First-principles data

monoclinic hafnium dioxide in No. 14, N–Sc complex (N_O–Sc_Hf), charge +1, spin 1/2, on the O site with 3 Hf at a mean 2.08 Å, about C1 symmetry, nucleus: Sc with 6 O at 2.05 to 2.26 Å and 1 N at 2.13 Å, part of the defect, 2.13 Å from the atom with the most spin | HSE06 (remark: transition-metal guests' couplings missed their lab check) | principal ⁴⁵Sc hyperfine value (smallest in size) -2.88 MHz | principal ⁴⁵Sc hyperfine value (middle in size) -6.52 MHz | principal ⁴⁵Sc hyperfine value (largest in size) -8.14 MHz | core-polarization part of the isotropic ⁴⁵Sc hyperfine coupling 1.07 MHz